r2SCAN gives YInAlN3 (C2/m) a calculated smallest direct gap of 2.394 eV. PET-OMAD-S (machine-learned potential) gives cubic TiSrO3 (Pm-3m) (-1% uniaxial strain parallel to [001]) a lowest optical phonon at the zone centre (negative if imaginary) of -83.12 cm⁻¹.